DFT results

Within r2SCAN meta-GGA, Sc$_3$N$_2$ (R$\bar{3}$m, No. 166) is found to have a colour CIELAB (L*) of 62, a colour CIELAB (a*) of 4, a colour CIELAB (b*) of 16 and a colour CIELAB (C*) of 17.
tetragonal SnP was studied in r2SCAN meta-GGA, where its colour CIELAB (L*) equals 77, its colour CIELAB (a*) equals -2, its colour CIELAB (b*) equals -11 and its colour CIELAB (C*) equals 11.
CuInZrTe$_2$Se (Cmcm, No. 63) was studied in r2SCAN+rVV10, where its colour CIELAB (L*) equals 74, its colour CIELAB (a*) equals 2, its colour CIELAB (b*) equals 0.00 and its colour CIELAB (C*) equals 2.
Within r2SCAN meta-GGA, MgCu$_5$Ge$_2$ (P4/mmm, No. 123) is found to have a colour CIELAB (L*) of 82, a colour CIELAB (a*) of -3, a colour CIELAB (b*) of -2 and a colour CIELAB (C*) of 4.
CrMn6P4 (P-6m2) was studied in r2SCAN meta-GGA, where its colour CIELAB (L*) equals 76, its colour CIELAB (a*) equals 0.00, its colour CIELAB (b*) equals 1 and its colour CIELAB (C*) equals 1.
Within r2SCAN meta-GGA, Ca$_2$Pd$_2$Ga (Immm, No. 71) is found to have a colour CIELAB (L*) of 80, a colour CIELAB (a*) of -4, a colour CIELAB (b*) of 10 and a colour CIELAB (C*) of 10.
beta-FeB (Pnma, No. 62) was studied in r2SCAN meta-GGA, where its colour CIELAB (L*) equals 78, its colour CIELAB (a*) equals 1, its colour CIELAB (b*) equals 5 and its colour CIELAB (C*) equals 5.
Within r2SCAN meta-GGA, MgGa$_5$ (C2/m, No. 12) is found to have a colour CIELAB (L*) of 95, a colour CIELAB (a*) of -1, a colour CIELAB (b*) of 0.00 and a colour CIELAB (C*) of 1.
Within r2SCAN meta-GGA, SrAg$_5$Sn$_2$ (Immm, No. 71) is found to have a colour CIELAB (L*) of 83, a colour CIELAB (a*) of -2, a colour CIELAB (b*) of 14 and a colour CIELAB (C*) of 14.
MgPd$_2$ (Pnma, No. 62) was studied in r2SCAN meta-GGA, where its colour CIELAB (L*) equals 82, its colour CIELAB (a*) equals 0.00, its colour CIELAB (b*) equals 5 and its colour CIELAB (C*) equals 5.
Within r2SCAN meta-GGA, Y4PS3 (Cmmm) is found to have a colour CIELAB (L*) of 72, a colour CIELAB (a*) of 25, a colour CIELAB (b*) of 64 and a colour CIELAB (C*) of 68.
Within r2SCAN meta-GGA, CoZnGe (P4$_2$/mmc, No. 131) is found to have a colour CIELAB (L*) of 65, a colour CIELAB (a*) of -1, a colour CIELAB (b*) of -5 and a colour CIELAB (C*) of 6.
Within r2SCAN meta-GGA, Pd$_4$Te$_3$Se$_2$ (C2/m, No. 12) is found to have a colour CIELAB (L*) of 88, a colour CIELAB (a*) of -1, a colour CIELAB (b*) of 7 and a colour CIELAB (C*) of 7.
Within r2SCAN meta-GGA, SrRh$_2$B$_2$N (I4/mmm, No. 139) is found to have a colour CIELAB (L*) of 73, a colour CIELAB (a*) of 2, a colour CIELAB (b*) of -1 and a colour CIELAB (C*) of 2.
Sc6Te2S (C2/m) was studied in r2SCAN meta-GGA, where its colour CIELAB (L*) equals 74, its colour CIELAB (a*) equals -1, its colour CIELAB (b*) equals 8 and its colour CIELAB (C*) equals 8.
Within r2SCAN meta-GGA, Mg$_2$AgZnGa (P2$_1$/m, No. 11) is found to have a colour CIELAB (L*) of 88, a colour CIELAB (a*) of 0.00, a colour CIELAB (b*) of -2 and a colour CIELAB (C*) of 2.
Within r2SCAN meta-GGA, SrCa (P4/nmm) is found to have a colour CIELAB (L*) of 89, a colour CIELAB (a*) of -4, a colour CIELAB (b*) of 12 and a colour CIELAB (C*) of 12.
Within r2SCAN meta-GGA, Ca$_2$Pt$_7$Si$_{12}$ (P$\bar{3}$, No. 147) is found to have a colour CIELAB (L*) of 76, a colour CIELAB (a*) of -1, a colour CIELAB (b*) of 2 and a colour CIELAB (C*) of 2.
Within r2SCAN meta-GGA, Y$_3$Rh$_3$InSn$_2$ (Amm2, No. 38) is found to have a colour CIELAB (L*) of 74, a colour CIELAB (a*) of -1, a colour CIELAB (b*) of -2 and a colour CIELAB (C*) of 2.
Sc6CuIn2 (P-62m) was studied in r2SCAN meta-GGA, where its colour CIELAB (L*) equals 74, its colour CIELAB (a*) equals 4, its colour CIELAB (b*) equals 4 and its colour CIELAB (C*) equals 6.
Ta$_4$Ru$_5$Sn (P4/mmm, No. 123) was studied in r2SCAN meta-GGA, where its colour CIELAB (L*) equals 77, its colour CIELAB (a*) equals -2, its colour CIELAB (b*) equals -3 and its colour CIELAB (C*) equals 3.
Sc6RuRh5 (Cmmm) was studied in r2SCAN meta-GGA, where its colour CIELAB (L*) equals 73, its colour CIELAB (a*) equals 8, its colour CIELAB (b*) equals 16 and its colour CIELAB (C*) equals 17.
Within r2SCAN meta-GGA, Y$_2$Cu$_3$InGa$_4$ (P$\bar{4}$m2, No. 115) is found to have a colour CIELAB (L*) of 77, a colour CIELAB (a*) of 0.00, a colour CIELAB (b*) of 2 and a colour CIELAB (C*) of 2.
Sc$_5$Zn$_2$Ga$_5$ (Immm, No. 71) was studied in r2SCAN meta-GGA, where its colour CIELAB (L*) equals 78, its colour CIELAB (a*) equals 2, its colour CIELAB (b*) equals 1 and its colour CIELAB (C*) equals 2.
Y$_3$Pd$_3$InAl$_2$ (Amm2, No. 38) was studied in r2SCAN meta-GGA, where its colour CIELAB (L*) equals 75, its colour CIELAB (a*) equals 0.00, its colour CIELAB (b*) equals 2 and its colour CIELAB (C*) equals 2.
Pt$_3$Zn$_2$Ga (P$\bar{3}$m1, No. 164) was studied in r2SCAN meta-GGA, where its colour CIELAB (L*) equals 76, its colour CIELAB (a*) equals 6, its colour CIELAB (b*) equals 13 and its colour CIELAB (C*) equals 15.
Mg3Rh2AgIn3 (P-62m) was studied in r2SCAN meta-GGA, where its colour CIELAB (L*) equals 75, its colour CIELAB (a*) equals 9, its colour CIELAB (b*) equals 0.00 and its colour CIELAB (C*) equals 9.
Within r2SCAN meta-GGA, SrAgSi (P$\bar{6}$m2, No. 187) is found to have a colour CIELAB (L*) of 83, a colour CIELAB (a*) of -5, a colour CIELAB (b*) of 6 and a colour CIELAB (C*) of 8.
Mg$_2$Ag$_3$In (Cmmm, No. 65) was studied in r2SCAN meta-GGA, where its colour CIELAB (L*) equals 87, its colour CIELAB (a*) equals -1, its colour CIELAB (b*) equals -5 and its colour CIELAB (C*) equals 5.
ordered MgIn$_{0.5}$Ga$_{0.5}$ (P4/mmm, No. 123) was studied in r2SCAN meta-GGA, where its colour CIELAB (L*) equals 90, its colour CIELAB (a*) equals -4, its colour CIELAB (b*) equals -4 and its colour CIELAB (C*) equals 5.
Within r2SCAN meta-GGA, Sr$_2$PtSn$_6$ (P$\bar{3}$m1, No. 164) is found to have a colour CIELAB (L*) of 83, a colour CIELAB (a*) of -1, a colour CIELAB (b*) of 0.00 and a colour CIELAB (C*) of 1.
Within r2SCAN+rVV10, NaAg$_3$Cl$_6$ (Cmmm, No. 65) is found to have a colour CIELAB (L*) of 45, a colour CIELAB (a*) of -6, a colour CIELAB (b*) of 7 and a colour CIELAB (C*) of 9.